tetragonal CuCdGe2As4 in I-4 (+2.4% biaxial strain in the (001) plane, other dimensions held) was studied in MS1 (remark: doubtful: the average over energy may be far from the value at the Fermi level itself, and can even change the other way), where its density of states within about 0.2 eV of the Fermi level equals 0.488 states/eV per atom. rhombohedral Ta3Ru2 in R-3m was studied in HSE06, where its density of states within about 0.2 eV of the Fermi level equals 0.655 states/eV per atom. Within PBEsol+D3(BJ)-ATM, monoclinic Sc3Au2Al4 in C2/m (on the lattice of Sc3Au2Ga4) is found to have a density of states within about 0.2 eV of the Fermi level of 0.633 states/eV per atom. HfTa4W5 in P4/mmm was studied in PBEsol, where its density of states within about 0.2 eV of the Fermi level equals 0.870 states/eV per atom. BaMgAu in P-62m was studied in r2SCAN (remark: doubtful: the cells may differ in a second way, such as a distortion that only some of them made, so their differences needn't come from the stated change), where its density of states within about 0.2 eV of the Fermi level equals 0.731 states/eV per atom. Within PBEsol, rhombohedral CrMo2C2 in R-3m (on the lattice of VMo2C2) is found to have a density of states within about 0.2 eV of the Fermi level of 0.844 states/eV per atom, a spin polarisation near the Fermi level of 37.52 % and a largest spin moment on one atom of 1.150 μB. tetragonal AuCu2Al in P4/mmm was studied in PBEsol, where its density of states within about 0.2 eV of the Fermi level equals 0.299 states/eV per atom, its mean Fermi velocity equals 10.58 10⁵ m/s, its shear modulus (Hill average) equals 49.69 GPa, its Young's modulus (Hill average) equals 134.8 GPa, its elastic constant C11 equals 193.3 GPa and its elastic constant C12 equals 144.5 GPa. Within r2SCAN+SOC, Ir4Zn3Si in I4/mmm is found to have a density of states within about 0.2 eV of the Fermi level of 0.245 states/eV per atom. cubic Hf3Pb in Pm-3n was studied in r2SCAN, where its density of states within about 0.2 eV of the Fermi level equals 1.175 states/eV per atom. tetragonal CrFeAl in I4mm was studied in PBEsol, where its density of states within about 0.2 eV of the Fermi level equals 0.794 states/eV per atom and its mean Fermi velocity equals 2.331 10⁵ m/s. Within SOGGA11, cubic TaP (tantalum phosphide) in Fm-3m is found to have a density of states within about 0.2 eV of the Fermi level of 0.728 states/eV per atom and a mean Fermi velocity of 7.176 10⁵ m/s. Within rVV10, tetragonal YPdAl5 in P4/mmm (-0.5% uniaxial strain along [100]) is found to have a density of states within about 0.2 eV of the Fermi level of 0.321 states/eV per atom, an energy relative to the unstrained cell of 0.236 meV/atom and a uniaxial stress, positive in tension of -0.788 GPa. Within PBEsol, rhombohedral RhCu6 in R-3m is found to have a density of states within about 0.2 eV of the Fermi level of 0.374 states/eV per atom. Within vdW-DF-C09, triclinic Au5BiS4 in P-1 is found to have a density of states within about 0.2 eV of the Fermi level of 0.038 states/eV per atom. Within r2SCAN+rVV10, monoclinic SnReS4 in P2/m is found to have a density of states within about 0.2 eV of the Fermi level of 0.621 states/eV per atom. CoPt7 in I4/mmm (+1.6% biaxial strain in the (001) plane) was studied in r2SCAN+SOC, where its density of states within about 0.2 eV of the Fermi level equals 1.031 states/eV per atom, its largest spin moment on one atom equals 2.267 μB and its largest orbital moment on one atom, in size equals 0.050 μB. Hf5Cd3 in P4/mmm was studied in rSCAN, where its density of states within about 0.2 eV of the Fermi level equals 0.612 states/eV per atom. Rb3N in Pm-3m was studied in LDA, where its density of states within about 0.2 eV of the Fermi level equals 1.342 states/eV per atom, its mean Fermi velocity equals 1.891 10⁵ m/s, its shear modulus (Hill average) equals 2.64 GPa, its Young's modulus (Hill average) equals 7.33 GPa, its elastic constant C11 equals 13.55 GPa and its elastic constant C12 equals 9.60 GPa. Zr5Si4 in R-3m (+2.25% biaxial strain in the (0001) plane, other dimensions held) was studied in WC, where its density of states within about 0.2 eV of the Fermi level equals 0.377 states/eV per atom. Sr2Ti2Sb2OF2 in I4/mmm (+0.75% biaxial strain in the (001) plane) was studied in PBEsol, where its density of states within about 0.2 eV of the Fermi level equals 0.400 states/eV per atom, its energy relative to the unstrained cell equals 1.099 meV/atom and its mean in-plane stress, positive in tension equals 1.169 GPa. Within GFN1-xTB (tight binding), Ti4O5 in I4/m is found to have a density of states within about 0.2 eV of the Fermi level of 2.257 states/eV per atom. Within LDA, orthorhombic RhCu2Al4 in Cmmm (+2% biaxial strain in the (001) plane, other dimensions held) is found to have a density of states within about 0.2 eV of the Fermi level of 0.245 states/eV per atom. Within LDA, orthorhombic UFeS3 in Cmcm (+1.6% uniaxial strain along [001]) is found to have a density of states within about 0.2 eV of the Fermi level of 1.399 states/eV per atom, a spin polarisation near the Fermi level of 85.84 %, a largest spin moment on one atom of 1.572 μB, an energy relative to the unstrained cell of 1.594 meV/atom and a uniaxial stress, positive in tension of 1.925 GPa. Within HSE06, Ag5NiSn2 in R3m is found to have a density of states within about 0.2 eV of the Fermi level of 0.263 states/eV per atom. Within r2SCAN, orthorhombic Ca2LaIr in Cmcm is found to have a density of states within about 0.2 eV of the Fermi level of 0.564 states/eV per atom. Within OFR2, MnFe5Ga4 in P4/mmm (+1.12% shear strain between [100] and [001]) is found to have a density of states within about 0.2 eV of the Fermi level of 1.077 states/eV per atom, a spin polarisation near the Fermi level of -33.17 % and a largest spin moment on one atom of 2.354 μB. Within r2SCAN+D3(BJ)-ATM, monoclinic Ti4Pd3Au in Pm (on the lattice of Zr4Pd3Au) is found to have a density of states within about 0.2 eV of the Fermi level of 1.113 states/eV per atom. orthorhombic Sc5As4Te in Immm was studied in BEEF-vdW, where its density of states within about 0.2 eV of the Fermi level equals 0.232 states/eV per atom. Within WC, TiPd2 in I4/mmm (at 15 GPa) is found to have a density of states within about 0.2 eV of the Fermi level of 0.656 states/eV per atom and a mean Fermi velocity of 3.447 10⁵ m/s. MnCo2In3 in P4/mmm was studied in HSE06, where its density of states within about 0.2 eV of the Fermi level equals 0.354 states/eV per atom, its spin polarisation near the Fermi level equals -16.97 % and its largest spin moment on one atom equals 4.471 μB. Within SCAN+rVV10, WTi2Al3 in Amm2 (+1.2% uniaxial strain along [001]) is found to have a density of states within about 0.2 eV of the Fermi level of 0.642 states/eV per atom. Within PBEsol, tetragonal Sc2ZrPd in P4/mmm (+1% biaxial strain in the (001) plane, other dimensions held) is found to have a density of states within about 0.2 eV of the Fermi level of 1.113 states/eV per atom, a mean Fermi velocity of 3.017 10⁵ m/s, an energy relative to the unstrained cell of 2.580 meV/atom and a mean in-plane stress, positive in tension of 2.117 GPa.